First-principles data

revPBE+D3 run on Si2N2O, (110) film, about 14 Å thick, with As for the outermost N finished: electron affinity = 4.5 eV
PET-OMat-S (machine-learned potential) run on rhombohedral NaYbS₂ [R3̄m, #166], (112̄0) slab, 7.7 Å thick layer finished: surface energy = 0.8 J/m2